Simulation summary

According to DFT (PBE), the (110) surface of Ba2YTaO6 in Fm-3m (6.0 Å film) has an IP of 5.00 eV.

At the DFT (PBEsol) level, hexagonal LaCu2(11-20) in No. 191 (10.7 Å thick film) shows a near-Fermi-level density of states (DOS, window half-width ≈ 0.2 eV) of 0.828 states/eV per atom.

According to optB86b-vdW, a sheet of monoclinic Zr3TaSe8 in No. 10 (layer number N = 1) has a calculated energy band gap of 0.00 eV.

At the PET-OMAD-S+D3(BJ) (machine-learned potential) level, a sheet of BiSbI5Br shows a heat of formation of -0.67 eV per atom.

At the PET-OMAD-S (machine-learned potential) level, hexagonal PtPdSi(10-10) in No. 189 (11.1 Å thick film) shows a surface formation energy of 1.83 J/m2.

At the DFT-LDA level, a (10-10) film of zirconium(III) nitride (ca. 8 Å thick) shows a vacuum work function of 3.62 eV.

At the DFT (PBEsol) level, orthorhombic Fe3CoNi3(100) in No. 44 (4.9 Å thick film) shows a mean nearest-neighbour (NN) spacing of 2.381 angstrom, a slab thickness between the outermost nuclei of 3.660 angstrom and a minimum nearest-neighbour distance of 2.331 angstrom.

According to DFT (PBEsol), Cl_O (site 3 of 6) in monoclinic ordered Mg0.5Zn0.5O in No. 8 (on 1 of 18 sublattice sites) has a unit cell dimension a of 11.98 angstrom, a b of 3.303 angstrom, a lattice parameter c of 7.743 angstrom, a mean dopant-site bond length (CN = 4) of 2.415 angstrom and a relative change in volume per atom of 4.233 %.